Q: What does PBE+U give for triclinic magnesium lanthanum chromium oxide (MgLa2CrO6) [P-1]?
A: The net magnetic moment is 0.20 μB per atom.

Q: What does PBE+U give for cubic gadolinium copper antimonide (Gd3Cu3Sb4) [I-43d]?
A: The net magnetic moment is 0.00 μB per atom.

Q: What does PW91 give for tetragonal intermetallic CeRhIn5 [P4/mmm]?
A: The net magnetic moment is 0.10 μB per atom.

Task: estimate the DFT-LDA result for a sheet of Re3Se5S.
Answer: net magnetic moment 0.00 μB per atom

Q: What does GGA-PBEsol give for Ni (pressure: 6 GPa)?
A: The net magnetic moment is 0.62 μB per atom.
As measured, Ni (fcc, Fm-3m) at ambient pressure has a saturation moment per atom of 0.6 μB.

Q: What does optB86b-vdW+U give for tetragonal barium manganese cadmium oxide (Ba2MnCdO4) [P4/mmm]?
A: The net magnetic moment is 0.00 μB per atom.

Task: estimate the r²SCAN result for trigonal magnesium manganese oxide (MgMn4O5) [P3m1].
Answer: net magnetic moment 0.00 μB per atom

Task: estimate the PBE+U result for NaGd3GeS7 [P63].
Answer: net magnetic moment 1.75 μB per atom

Task: estimate the GGA-PBE result for Hf2TiVO8 [Cm] (+3.6% biaxial strain in the (001) plane).
Answer: net magnetic moment 0.08 μB per atom

Q: What does GGA-PBEsol give for rhombohedral titanium vanadium ruthenium oxide (TiV2RuO6) [R3] (+0.5% biaxial strain parallel to (0001))?
A: The net magnetic moment is 0.40 μB per atom.

Task: estimate the r²SCAN result for orthorhombic potassium barium vanadium oxide (KBaVO3) [Cmce].
Answer: net magnetic moment 0.00 μB per atom

Q: What does DFT-LDA give for WTi2VO8 [Pm]?
A: The net magnetic moment is 0.16 μB per atom.

Q: What does LDA+U give for rhombohedral AgCrSSe [R3m] (ε = +1.5% along [0001], all other strain components zero)?
A: The net magnetic moment is 0.75 μB per atom.

Q: What does WC give for MnPt2Ni9 [P4/mmm]?
A: The net magnetic moment is 0.79 μB per atom.

Task: estimate the GGA-PBEsol result for hexagonal manganese sulfide (MnS) [P63/mmc] (under uniaxial strain of -3.6% in the [0001] direction).
Answer: net magnetic moment 0.00 μB per atom

Q: What does vdW-DF-C09 give for tetragonal intermetallic RuNi2Cu2 [I4/mmm]?
A: The net magnetic moment is 0.22 μB per atom.